Calculated properties

According to DFT-PBEsol, Zn4O3S (space group I-42m) has a lowest optical phonon at the zone centre (negative if imaginary) of 107.9 cm⁻¹.
According to SevenNet-l3i5 (machine-learned potential), KZn2BO3Cl2 (space group R32) (+1.5% equibiaxial strain in (0001)) has a lowest optical phonon at the zone centre (negative if imaginary) of 43.23 cm⁻¹.
According to DFT-r2SCAN, Ba2N2H (space group C2/c) (-1% biaxial strain in the (001) plane) has a lowest optical phonon at the zone centre (negative if imaginary) of 68.32 cm⁻¹.
At the PET-OMat-S (machine-learned potential) level, TiNbSiC (space group P-3m1) shows a lowest optical phonon at the zone centre (negative if imaginary) of 106.1 cm⁻¹.
At the DFT-PBEsol level, Ba2Pd3Ga (space group Pmm2) (at the lattice parameters of Ba2Au3Ga) shows a lowest optical phonon at the zone centre (negative if imaginary) of 46.54 cm⁻¹.
At the DFT-PBEsol level, BaSrLa2Pt8 (space group Immm) (at the lattice parameters of BaSrLa2Au8) shows a lowest optical phonon at the zone centre (negative if imaginary) of 29.69 cm⁻¹.
At the DFT-PBEsol level, Al2SiS (space group I-42d) (uniaxial strain ε = -2% along [100]) shows a lowest optical phonon at the zone centre (negative if imaginary) of 106.7 cm⁻¹, a mean lattice thermal conductivity at 300 K of 20.66 W/(m K), a lattice thermal conductivity across the c axis at 300 K of 21.22 W/(m K), a lattice thermal conductivity along the c axis at 300 K of 19.54 W/(m K) and a mean lattice thermal conductivity at 300 K with a single isotope of each element of 20.79 W/(m K).
At the DFT-PBEsol level, Rh2PdAuNi4Ge4 (space group I4mm) shows a lowest optical phonon at the zone centre (negative if imaginary) of 64.18 cm⁻¹.
At the DFT-PBEsol level, CdZn2SSe2 (space group Cm) shows a lowest optical phonon at the zone centre (negative if imaginary) of 51.05 cm⁻¹.
At the DFT-r2SCAN level, Na2ZnSiSe2S2 (space group C2) shows a lowest optical phonon at the zone centre (negative if imaginary) of 66.88 cm⁻¹, a mean electronic relative permittivity of 4.532 and a long-wavelength refractive index (mean over directions) of 2.129.
According to rVV10, MnGeO3 (space group Pmma) (remark: not the ground state) has a lowest optical phonon at the zone centre (negative if imaginary) of 24.65 cm⁻¹.
According to PET-OMat-S (machine-learned potential), Ga6NP5 (space group Pmm2) has a lowest optical phonon at the zone centre (negative if imaginary) of 71.54 cm⁻¹, a mean lattice thermal conductivity at 300 K of 21.80 W/(m K) and a mean lattice thermal conductivity at 300 K with a single isotope of each element of 22.48 W/(m K).
At the SevenNet-0 (machine-learned potential) level, Hf4ZnInN2 (space group P-6m2) shows a lowest optical phonon at the zone centre (negative if imaginary) of 36.58 cm⁻¹.
According to AM05, LaPdP (space group F-43m) has a lowest optical phonon at the zone centre (negative if imaginary) of 117.2 cm⁻¹.
At the DFT-PBEsol level, Ca2CuO3 (space group Immm) (-3% uniaxial strain along [100], other dimensions held) shows a lowest optical phonon at the zone centre (negative if imaginary) of 161.8 cm⁻¹.
At the DFT-PBEsol level, SrZrPd2 (space group P4/mmm) ((001) biaxial strain, ε∥ = -1.5%, ε⊥ = 0) shows a lowest optical phonon at the zone centre (negative if imaginary) of 71.61 cm⁻¹.